First-principles data

Within r2SCAN+rVV10, Sr4Ir4CdInSi2 (I4mm, #107) is found to have a DOS near EF (about ±0.4 eV) of 0.376 states/eV per atom.
Within rev-vdW-DF2, TaNbPt2S6Se2 (Cm, #8) is found to have a DOS near EF (about ±0.4 eV) of 0.426 states/eV per atom.
In4N2PAs (Cm, #8) was studied in HSE, where its DOS near EF (about ±0.4 eV) equals 0.092 states/eV per atom.
Within GGA-PBEsol, Pd2Ge (P4/nmm, #129) is found to have a DOS near EF (about ±0.4 eV) of 0.207 states/eV per atom and a highest Γ-point phonon frequency of the simulation cell of 286.4 1/cm.
Within r²SCAN, NbWRu6Si4 (I4/mmm, #139) (P = 4 GPa) is found to have a DOS near EF (about ±0.4 eV) of 0.453 states/eV per atom.
Y6Zn3AlGa2 (Immm, #71) (uniaxial strain ∥ [001]: +1.2%) was studied in HSE, where its DOS near EF (about ±0.4 eV) equals 0.475 states/eV per atom, its energy relative to the unstrained structure equals 1.196 meV atom⁻¹ and its uniaxial stress (tension positive) equals 1.374 GPa.
Within r²SCAN, Zr2NbCo6Sn3 (Immm, #71) is found to have a DOS near EF (about ±0.4 eV) of 0.144 states/eV per atom, a spin polarization near the Fermi level of 94.30 % and a maximum spin magnetic moment on a single atom of 1.339 μ_B.
Within optB88-vdW, CdHgO2 (P4/mmm, #123) is found to have a DOS near EF (about ±0.4 eV) of 0.205 states/eV per atom and a highest Γ-point phonon frequency of the simulation cell of 348.5 1/cm.
Within rSCAN, SnGe3Pb8 (P3m1, #156) is found to have a DOS near EF (about ±0.4 eV) of 0.226 states/eV per atom.
Within LDA, SiSe2F5 (C2/m, #12) is found to have a DOS near EF (about ±0.4 eV) of 0.151 states/eV per atom.
Within HSE, BaCdCu2O4 (Cmmm, #65) is found to have a DOS near EF (about ±0.4 eV) of 0.292 states/eV per atom, a Hill shear modulus of 29.95 GPa, an aggregate Young's modulus Y (VRH) of 79.32 GPa, a highest Γ-point phonon frequency of the simulation cell of 568.9 1/cm, a Poisson's ratio (Hill) of 0.324 and a polycrystalline longitudinal sound velocity of 4.506 km s⁻¹.
Within GGA-PBEsol, ZrV2N3 (P4/nmm, #129) (at the lattice parameters of ZrTi2N3) is found to have a DOS near EF (about ±0.4 eV) of 0.735 states/eV per atom.
CoPd3Si8 (Cmmm, #65) was studied in r2SCAN+SOC, where its DOS near EF (about ±0.4 eV) equals 0.215 states/eV per atom.
Within MS-PBEl, Zr3CuAu2Ga3Sn3 (P-1, #2) ((010) plane strained biaxially by -2%) is found to have a DOS near EF (about ±0.4 eV) of 0.406 states/eV per atom.
Ca2EuLa3Zn3In3 (Imm2) was studied in GGA-PBEsol, where its DOS near EF (about ±0.4 eV) equals 1.099 states/eV per atom, its spin polarization near the Fermi level equals 41.28 %, its highest Γ-point phonon frequency of the simulation cell equals 169.3 1/cm, its maximum spin magnetic moment on a single atom equals 6.870 μ_B and its energy relative to the composition-weighted average of CaLaZnIn and EuLaZnIn in their F-43m forms equals 3.398 meV atom⁻¹.
Within LDA, In5GaTe4 (C2/m, #12) is found to have a DOS near EF (about ±0.4 eV) of 0.325 states/eV per atom and an energy relative to the composition-weighted average of In3Te2 and Ga3Te2 in their R-3m forms of 4.111 meV atom⁻¹.
Within HSE, Sc6CuAuIn4 (I4/mmm, #139) ((001) biaxial strain, ε∥ = +3%, ε⊥ = 0) is found to have a DOS near EF (about ±0.4 eV) of 0.484 states/eV per atom, an energy relative to the unstrained structure of 19.15 meV atom⁻¹ and a mean in-plane stress (negative in compression) of 4.562 GPa.
BaHfSbP (Cm, #8) was studied in r²SCAN, where its DOS near EF (about ±0.4 eV) equals 0.214 states/eV per atom, its highest Γ-point phonon frequency of the simulation cell equals 299.6 1/cm and its energy relative to the composition-weighted average of BaHfP2 and BaHfSb2 in their R-3m forms equals 38.11 meV atom⁻¹.
Nb3Mn2Pd (P4/mmm, #123) was studied in r²SCAN, where its DOS near EF (about ±0.4 eV) equals 0.600 states/eV per atom.
KSe8 (I-4m2, #119) was studied in HSE, where its DOS near EF (about ±0.4 eV) equals 0.373 states/eV per atom and its highest Γ-point phonon frequency of the simulation cell equals 320.0 1/cm.
Within r²SCAN, CrAg5 (Cmmm, #65) is found to have a DOS near EF (about ±0.4 eV) of 0.276 states/eV per atom, a highest Γ-point phonon frequency of the simulation cell of 186.6 1/cm and a maximum spin magnetic moment on a single atom of 4.119 μ_B.
Within BLYP, Ti10PbSi (C2/m, #12) is found to have a DOS near EF (about ±0.4 eV) of 1.303 states/eV per atom.
TaNbCo4Al6 (I4/mmm, #139) (at the lattice parameters of TaNbRh4Al6) was studied in r2SCAN+rVV10, where its DOS near EF (about ±0.4 eV) equals 0.472 states/eV per atom, its spin polarization near the Fermi level equals 7.80 % and its maximum spin magnetic moment on a single atom equals 0.783 μ_B.
Zr2GaC (C2/m, #12) was studied in optB88-vdW, where its DOS near EF (about ±0.4 eV) equals 0.403 states/eV per atom.
Ru4Zr3Ge (Im-3m, #229) was studied in HSEsol, where its DOS near EF (about ±0.4 eV) equals 0.120 states/eV per atom, its Hill shear modulus equals 113.4 GPa, its aggregate Young's modulus Y (VRH) equals 291.1 GPa, its highest Γ-point phonon frequency of the simulation cell equals 270.2 1/cm, its energy relative to the composition-weighted average of RuGe and RuZr in their Pm-3m forms equals -73.17 meV atom⁻¹ and its Poisson's ratio (Hill) equals 0.284.
MgAgSe2O6 (C2/m, #12) was studied in HSE, where its DOS near EF (about ±0.4 eV) equals 0.170 states/eV per atom.
Within vdW-DF2, Mo2WRu3Ni6 (C2/m, #12) ((001) plane strained biaxially by -2.4%) is found to have a DOS near EF (about ±0.4 eV) of 0.990 states/eV per atom, an energy relative to the unstrained structure of 22.23 meV atom⁻¹ and a mean in-plane stress (negative in compression) of -11.07 GPa.
Ba3CaRu2O9 (P-3m1, #164) was studied in AM05, where its DOS near EF (about ±0.4 eV) equals 0.618 states/eV per atom.
Pd8Ag (I4/mmm, #139) was studied in HSE, where its DOS near EF (about ±0.4 eV) equals 1.034 states/eV per atom.
Within r2SCAN-L, YSc3Al4Ge4 (Cm, #8) is found to have a DOS near EF (about ±0.4 eV) of 0.328 states/eV per atom.
rock salt CdSe was studied in GGA-PBEsol, where its DOS near EF (about ±0.4 eV) equals 0.375 states/eV per atom and its highest Γ-point phonon frequency of the simulation cell equals 159.2 1/cm.
Within GGA-PBEsol, PdAu4In (P-1, #2) is found to have a DOS near EF (about ±0.4 eV) of 0.324 states/eV per atom.